Calculated properties

Calculations on a surface Ge atom (bonded to Cl and 2 Ge, and to F of the adsorbate; 2.1 Å below the adsorbate-free surface's top heavy atom) beside reacted XeF2 (split into Xe (with no bond to the surface), F (on Ge and Si) and F (on Si)) on (100)-oriented Si₀.₅Ge₀.₅ in the 2×1 dimer reconstruction with one chemisorbed Cl at every dimer atom (at a coverage of 0.82/nm²) with r²SCAN on r²SCAN+rVV10 geometries (remark: one random arrangement of the alloy; other products may be lower) yield a Bader atomic charge q(Ge) in the electronic ground state of 0.88 e and a Bader atomic charge q(Ge) in the core-hole final state, hole charge counted of 0.77 e.